Simulation summary

* La1 N4 Nb2 (space group Cmcm): r²SCAN magnetic moment per atom 0.00 μB/atom
* Ba7 Bi8 Cl40 Ge1 (space group P2): HSEsol magnetic moment per atom 0.00 μB/atom
* In3AlO6 (space group Cm): r²SCAN magnetic moment per atom 0.00 μB/atom
* Ge6 Hf4 Sb1 Te1 (space group Amm2): r2SCAN+rVV10 magnetic moment per atom 0.00 μB/atom
* Al1 Fe3 Sc2 (space group R-3m): r²SCAN magnetic moment per atom 0.00 μB/atom
* Al7 Pd16 Y6 (space group Fm-3m): r²SCAN magnetic moment per atom 0.00 μB/atom
* BaSc22C17 (space group P-1): r²SCAN magnetic moment per atom 0.00 μB/atom
* B1 Gd1 Mg1 O4 (space group Pnma): r²SCAN (remark: the magnetic order is undecided) magnetic moment per atom 0.00 μB/atom
* C2 U1 Zr1 (space group I41/amd): r²SCAN magnetic moment per atom 0.00 μB/atom
* Ga1 P2 W17 (space group P4/mmm): r²SCAN magnetic moment per atom 0.00 μB/atom
* C1 Si1 (space group P-6m2): HSE magnetic moment per atom 0.00 μB/atom
* Ca2 Ni3 O8 (space group P4332): r2SCAN+U+rVV10 magnetic moment per atom 0.00 μB/atom
* C2 Mg1 Sc3 (space group P63/mmc): r²SCAN magnetic moment per atom 0.00 μB/atom
* Ca1 Te4 Y2 (space group Pnma): r2SCAN+rVV10 magnetic moment per atom 0.00 μB/atom
* Cl1 N47 W24 (space group P1): r2SCANh magnetic moment per atom 0.00 μB/atom
* N3 Sb12 Sn1 Ti1 Zr19 (space group Cm): r²SCAN magnetic moment per atom 0.00 μB/atom